r2SCAN+rVV10 predicts that a surface Si atom (bonded to 2 F and 2 O; 1.5 Å below the surface's top heavy atom) of amorphous SiO2 bearing 4.1 fluorine atoms per square nanometer (remark: one small patch, and a learned potential made the glass; the surface is metastable, as it has a lower form) has a shortest Si-F bond distance of 1.56 Å, a distance from Si to its farthest bonded F neighbor of 1.58 Å, a shortest Si-O bond distance of 1.60 Å and a distance from Si to its farthest bonded O neighbor of 1.61 Å.